Computed values

Task: estimate the GGA-PBEsol result for Ba2NiCu3Si2 (space group P3m1, no. 156).
Answer: second-order elastic constant C33 107.0 GPa, second-order elastic constant C44 11.96 GPa and Poisson's ratio (Voigt–Reuss–Hill average) 0.317